Computed values

Sr2CaSbO6 (C2/m) by DFT (r2SCAN) → sizes of spin moments (with spin-orbit coupling, O) 0.16 μB, net spin moment (with spin-orbit coupling) 1.00 μB per formula unit
La3YbO4Se3 (Amm2) by DFT (r2SCAN) → sizes of spin moments (with spin-orbit coupling, Yb) 0.69 μB
Mn2Pd9Sn (P4/mmm) by DFT (r2SCAN) → sizes of spin moments (with spin-orbit coupling, Mn) 4.17 μB, net spin moment (with spin-orbit coupling) 9.59 μB per formula unit
Ta4Fe4Si7 (I4/mmm) by DFT (r2SCAN) → sizes of spin moments (with spin-orbit coupling, Fe) 1.57 μB
CsInPuSe3 (P21/m) by r²SCAN+rVV10 → sizes of spin moments (with spin-orbit coupling, Pu) 4.41 μB, net spin moment (with spin-orbit coupling) 4.48 μB per formula unit
Co9HfMg2 (R-3m) by DFT (r2SCAN) → sizes of spin moments (with spin-orbit coupling, Hf) 0.37 μB, net spin moment (with spin-orbit coupling) 13.80 μB per formula unit
CIrMgNi2 (P4/mmm) by DFT (r2SCAN) → sizes of spin moments (with spin-orbit coupling, Ni) 0.32 μB
Cl6In2NaU (R3) by r²SCAN+U → sizes of spin moments (with spin-orbit coupling, U) 2.60 μB, net spin moment (with spin-orbit coupling) 2.90 μB per formula unit
As2FeU (P4/nmm) by DFT (r2SCAN) → sizes of spin moments (with spin-orbit coupling, U) 2.07 μB, sizes of spin moments (with spin-orbit coupling, Fe) 2.92 μB
Ag6ReBr12 (R-3) by r²SCAN+rVV10 → sizes of spin moments (with spin-orbit coupling, Re) 1.50 μB, net spin moment (with spin-orbit coupling) 1.03 μB per formula unit
Ta6Cr3Fe3C2 (Imm2) by DFT (r2SCAN) → sizes of spin moments (with spin-orbit coupling, Cr) 0.19 μB, sizes of spin moments (with spin-orbit coupling, Fe) 2.35 μB, net spin moment (with spin-orbit coupling) 6.11 μB per formula unit
Ba2BePuS5 (Cmc21) by r²SCAN+rVV10 → sizes of spin moments (with spin-orbit coupling, Pu) 3.79 μB, net spin moment (with spin-orbit coupling) 3.86 μB per formula unit